First-principles data

At the PBEsol ΔSCF on r2SCAN+rVV10 geometries level, a surface Ir atom (bonded to H, O and 9 Ir; 1.2 Å below the adsorbate-free surface's top heavy atom; one of 2 alike) beside reacted H2 (split into 2 × H (on Ir)) on Ir(111) with a quarter monolayer of O adsorbed at fcc hollows in a (2×2) pattern (areal coverage of 0.98 per square nanometer) (remark: other products may be lower) shows a core-level Ir 4f7/2 binding energy (from the Fermi level, calibrated to one measured line) of 60.67 eV and a core-level Ir 4f7/2 binding-energy shift (relative to the substrate's own line) of -0.14 eV.